Within r2SCAN+rVV10, HgC12N6H8Br2 [P-1, no. 2] is found to have an elastic stiffness C45 of -2.1 GPa, an elastic stiffness C46 of 1.7 GPa and an elastic stiffness C56 of -2.0 GPa.
Within DFT (r2SCAN), Sr2GeS8O28 [P21/c, no. 14] is found to have an elastic stiffness C46 of -0.3 GPa.
MgTi3V5O16 [P1, no. 1] was studied in r2SCAN+U, where its elastic stiffness C44 equals 55.3 GPa, its elastic stiffness C55 equals 49.7 GPa, its elastic stiffness C66 equals 88.2 GPa, its elastic stiffness C14 equals -6.0 GPa, its elastic stiffness C15 equals 0.7 GPa and its elastic stiffness C16 equals -3.8 GPa.
Within DFT (r2SCAN), LuPdSn [P-62m] is found to have an elastic stiffness C11 of 167 GPa, an elastic stiffness C12 of 61.8 GPa, an elastic stiffness C13 of 105 GPa, an elastic stiffness C33 of 102 GPa and an elastic stiffness C44 of 64.9 GPa.
Within r2SCAN+U, CaSnVF6 [P-31c, no. 163] is found to have an elastic stiffness C11 of 106 GPa, an elastic stiffness C12 of 65.0 GPa, an elastic stiffness C13 of 55.5 GPa, an elastic stiffness C33 of 53.2 GPa, an elastic stiffness C44 of 29.0 GPa and an elastic stiffness C15 of 4.5 GPa.
Within DFT (r2SCAN), NiRuAl2 [P4/mmm, no. 123] is found to have an elastic stiffness C11 of 371 GPa, an elastic stiffness C12 of 101 GPa, an elastic stiffness C13 of 131 GPa, an elastic stiffness C33 of 348 GPa, an elastic stiffness C44 of 142 GPa and an elastic stiffness C66 of 119 GPa.
Sc3RuCu2 [P4/mmm, no. 123] was studied in DFT (r2SCAN), where its elastic stiffness C11 equals 189 GPa, its elastic stiffness C12 equals 74.5 GPa, its elastic stiffness C13 equals 74.6 GPa, its elastic stiffness C33 equals 162 GPa, its elastic stiffness C44 equals 49.4 GPa and its elastic stiffness C66 equals 49.0 GPa.
Within r2SCAN+U+rVV10, AgCoF6 [P-1, no. 2] is found to have an elastic stiffness C24 of -9.4 GPa, an elastic stiffness C25 of 11.0 GPa, an elastic stiffness C26 of -3.8 GPa, an elastic stiffness C34 of 12.8 GPa, an elastic stiffness C35 of -12.2 GPa and an elastic stiffness C36 of -8.7 GPa.
Within DFT (r2SCAN), Sr3Mg2Sn4 [C2/m, no. 12] is found to have an elastic stiffness C11 of 57.0 GPa, an elastic stiffness C12 of 31.0 GPa, an elastic stiffness C13 of 16.7 GPa, an elastic stiffness C22 of 84.5 GPa, an elastic stiffness C23 of 13.9 GPa and an elastic stiffness C33 of 85.8 GPa.
DyCoSi [Pnma] was studied in DFT (r2SCAN), where its elastic stiffness C44 equals 89.5 GPa, its elastic stiffness C55 equals 64.5 GPa and its elastic stiffness C66 equals 87.7 GPa.
Within DFT (r2SCAN), CsHSO4 [P21/c, no. 14] is found to have an elastic stiffness C46 of 3.4 GPa.
Sc7NCl12 [R-3] was studied in DFT (r2SCAN), where its elastic stiffness C11 equals 66.1 GPa, its elastic stiffness C12 equals 16.2 GPa, its elastic stiffness C13 equals 16.9 GPa, its elastic stiffness C33 equals 72.8 GPa, its elastic stiffness C44 equals 26.3 GPa and its elastic stiffness C14 equals 2.8 GPa.
Within r2SCAN+rVV10, Mn2VSe3 [P21/m, no. 11] is found to have an elastic stiffness C11 of 38.6 GPa, an elastic stiffness C12 of 18.3 GPa, an elastic stiffness C13 of 19.8 GPa, an elastic stiffness C22 of 52.2 GPa, an elastic stiffness C23 of 23.1 GPa and an elastic stiffness C33 of 68.2 GPa.
Within DFT (r2SCAN), Sc2MnPd9 [P4/mmm, no. 123] is found to have an elastic stiffness C11 of 202 GPa, an elastic stiffness C12 of 137 GPa, an elastic stiffness C13 of 137 GPa, an elastic stiffness C33 of 200 GPa, an elastic stiffness C44 of 85.7 GPa and an elastic stiffness C66 of 86.6 GPa.
C11H14ClNO2 [P21, no. 4] was studied in r2SCAN+rVV10, where its elastic stiffness C46 equals 0.3 GPa.
CaB4O6F2 [P-1, no. 2] was studied in DFT (r2SCAN), where its elastic stiffness C24 equals -6.0 GPa, its elastic stiffness C25 equals -0.9 GPa, its elastic stiffness C26 equals -17.1 GPa, its elastic stiffness C34 equals -6.7 GPa, its elastic stiffness C35 equals -1.3 GPa and its elastic stiffness C36 equals 3.2 GPa.